Compound & Case & Functional & Remark & Log10 of the reaction probability per collision from the gas (300 °C, if the layer doesn't block it) \\
\hline
N$_2$H$_4$* → 2 NH$_2$* step on the Mo(110) surface at an EtCp precoverage of 2.3 per nm² & periodic surface cell of 1.75 square nanometres & harmonic transition-state theory on rev-vdW-DF2 & this method missed its lab check on clean surfaces' barriers; any barrier to entering the layer is left out & 0.0 \\
reaction SiH3N(CH3)2* → N(CH3)2* + SiH3* on Si-terminated C54-TiSi2(111) precovered with 3.9 (Cp) per nm² & periodic surface cell of 1.82 square nanometres & harmonic transition-state theory on optB88-vdW//rev-vdW-DF2 & the same calculation in rev-vdW-DF2 missed its lab check on clean surfaces' barriers; the layer has a lower arrangement that the search missed; the surface itself rearranges; the layer rearranges into a higher form than its reference, and a lower one may exist; getting through the layer probably has a higher barrier; may be too fast, as any rise to the separated fragments isn't counted & -12.1 \\
reaction Cu(hfac)(vtms)* → Cu(vtms)* + hfac* on Al-terminated θ-CuAl2(001) precovered with 5.5 C2H5 per nm² & 1.83 nm² cell, hfac: hexafluoroacetylacetonate, vtms: vinyltrimethylsilane, SiC5H12 & harmonic transition-state theory on r2SCAN+rVV10//rev-vdW-DF2 & the same calculation in rev-vdW-DF2 missed its lab check on clean surfaces' barriers; the surface itself rearranges; the layer rearranges into a higher form than its reference, and a lower one may exist; any barrier to entering the layer is left out; no saddle was found on the path; may be too fast, as any rise to the separated fragments isn't counted & -5.0 \\
reaction Sc(MeCp)3* → Sc(MeCp)2* + (MeCp)* on Al/Sc-terminated Al3Sc(111) precovered with 2.0 (MeCp) per nm² & periodic surface cell of 2.03 square nanometres & harmonic transition-state theory on r2SCAN+rVV10//rev-vdW-DF2 & the same calculation in rev-vdW-DF2 missed its lab check on clean surfaces' barriers; the barrier may be too high, as the path starts above the reactants' lowest state; the surface itself rearranges; the layer rearranges into a higher form than its reference, and a lower one may exist; any barrier to entering the layer is left out; no saddle, and the path may rise further; may be too fast, as any rise to the separated fragments isn't counted & -3.4 \\